r²SCAN run on ordered PbS₀.₂Se₀.₆Te₀.₂ [R3m, no. 160] finished: formation energy = -0.6 eV/atom
PET-OMat-S (machine-learned potential) run on Au₂YBa [P4/mmm, no. 123] finished: formation energy = -0.8 eV/atom
OFR2 run on Zn₂RuZr [P4/mmm, no. 123] (remark: doubtful: it includes the strain energy of another functional's geometry) finished: formation energy = -0.2 eV/atom
OFR2 run on BaSrZrNbO6 [F-43m] (remark: doubtful: it includes the strain energy of another functional's geometry) finished: formation energy = -3.2 eV/atom
r²SCAN run on SnTiS₃Se [C2/m, no. 12] finished: formation energy = -0.9 eV/atom
LDA run on ZnPd₅P [P4/mmm, no. 123] finished: formation energy = -0.5 eV/atom
r²SCAN run on HfGeO4 [I41/amd] finished: formation energy = -2.9 eV/atom
HSE06 run on ordered Sn₀.₂₅Ge₀.₆₂₅Si₀.₁₂₅ [R3m, no. 160] finished: formation energy = 0.1 eV/atom
LAK run on GePb2Si2C4Sn [P1] (remark: doubtful: it includes the strain energy of another functional's geometry) finished: formation energy = 0.7 eV/atom
r²SCAN run on TiPdCuGa [F-43m] finished: formation energy = -0.5 eV/atom
r²SCAN run on V₂HfS₂Se₄ [P3m1, no. 156] (remark: doubtful: it includes the strain energy of another functional's geometry) finished: formation energy = -1.1 eV/atom
optB88-vdW run on PdZr₂Sb₃ [P4̄m2, no. 115] finished: formation energy = -0.6 eV/atom
PBEsol run on CdBeGeO₄ [I4̄, no. 82] finished: formation energy = -1.9 eV/atom
r²SCAN run on titanium dioxide [P3₂21, no. 154] finished: formation energy = -3.2 eV/atom [experimental value: TiO2 (rutile, P42/mnm): formation enthalpy -945 kJ/mol (298.15 K)]
PBEsol run on Cu₄PtLa [F4̄3m, no. 216] finished: formation energy = -0.3 eV/atom
r2SCAN+D3(BJ) run on La2Te3 [R-3c] finished: formation energy = -1.8 eV/atom [experimental value: La2Te3 (I-43d): formation enthalpy -784.9 kJ/mol]
r²SCAN run on Au₅W [Cmmm, no. 65] finished: formation energy = 0.4 eV/atom
PBEsol run on Al₅InAs₄P₂ [P3m1, no. 156] finished: formation energy = -0.4 eV/atom
r2SCAN+D4 run on In₂PBi [P3m1, no. 156] (remark: doubtful: it includes the strain energy of another functional's geometry) finished: formation energy = -0.1 eV/atom
HSE06 run on Sn₂Ge₅C [R3m, no. 160] finished: formation energy = 0.5 eV/atom
HSE06 run on Ga₂Ti₆O [Fm3̄m, no. 225] finished: formation energy = -0.9 eV/atom
MS2 run on half-Heusler RhTiSb finished: formation energy = -0.9 eV/atom
PET-OMAD-S+D3(BJ) (machine-learned potential) run on ordered K₀.₅Rb₀.₅NaS [P4mm, no. 99] finished: formation energy = -1.2 eV/atom
SevenNet-l3i5 (machine-learned potential) run on PdCa₂O₄ [Cmmm, no. 65] finished: formation energy = -1.9 eV/atom
r²SCAN run on LuGaB2O6 [R-3] finished: formation energy = -2.9 eV/atom
MS0 run on La3Hg2 [I4/mmm] finished: formation energy = -0.5 eV/atom
r²SCAN run on Ti₃C₂As [P6₃/mmc, no. 194] finished: formation energy = -1.1 eV/atom
MACE-MPA-0 (machine-learned potential) run on ordered In₀.₆Ga₀.₄P₀.₄Sb₀.₆ [C2, no. 5] finished: formation energy = -0.2 eV/atom
PBEsol run on Cu₂Au₂ZrScMg₂ [P4̄m2, no. 115] finished: formation energy = -0.4 eV/atom
PBEsol run on SnGe7 [R3] finished: formation energy = 0.1 eV/atom
rev-vdW-DF2 run on ordered CdS₀.₂₅Se₀.₂₅Te₀.₅ [R3m, no. 160] finished: formation energy = -0.5 eV/atom
r2SCAN+rVV10 run on MgZnSiO4 [Imma] (remark: doubtful: it includes the strain energy of another functional's geometry) finished: formation energy = -2.6 eV/atom